First-principles data

DFT-LDA run on Hg2SO4 (space group P2/c), neutral S vacancy, 28 atoms/cell finished: calculated widest gap near the Fermi level = 1.240 eV, calculated gap between filled and empty levels = 0.539 eV
GGA-PBE run on ordered Al0.5Ga0.5Se, two-dimensional crystal finished: mean in-plane Young's modulus of the sheet = 65.69 N/m
optB88-vdW run on BiSnSbTe4 (space group R3m), two-dimensional crystal, 1 layer thick finished: ionization potential = 5.3 eV
HSE06@PBE run on Pb2Si3C5 (space group C2), (100) facet, film thickness 15.0 Å finished: calculated band gap = 1.4 eV
PBEsol+D3(BJ) run on Ga2InAs3 (space group P21), substitutional Ge impurity at the Ga site (site 1 of 2), 1/8 substitution (remark: doubtful: it includes the strain energy of another functional's geometry) finished: substitution energy = 1.1 eV
revPBE+D3 run on antifluorite Na2S, (110) facet, film thickness 9.3 Å (remark: doubtful: it includes the strain energy of another functional's geometry) finished: surface energy = 0.6 J/m2
rev-vdW-DF2 run on MgCl2 (space group Pmma) finished: electron effective mass = 0.38 m_e
GGA-PBE run on ZrHfTi2N4 (space group C2/m) finished: density of states within about 0.4 eV of the Fermi level = 0.393 states/eV per atom, energy of mixing from ZrTi3N4 and ZrHf3N4 in the C2/m structure = 1.364 meV/atom
PET-OMat-S (machine-learned potential) run on SnNiAu (space group I4/mmm) finished: elastic constant C44 = 23.83 GPa, Poisson's ratio (Hill average) = 0.378, longitudinal speed of sound in a polycrystal = 3.460 km/s, transverse speed of sound in a polycrystal = 1.534 km/s, elastic Debye temperature = 197.2 K
GGA-PBE run on HgBaO2 (space group R-3m), (11-20) facet, film thickness 4.2 Å finished: surface energy = 0.3 J/m2
PBE+D3(BJ) run on ordered MoS1.5Se0.5 (space group Pmn21), two-dimensional crystal, 2-layer (remark: doubtful) finished: ionization potential = 5.7 eV
GGA-PBE run on FeMn2Ge (space group Ama2), (100) facet, film thickness 4.2 Å finished: surface energy = 1.8 J/m2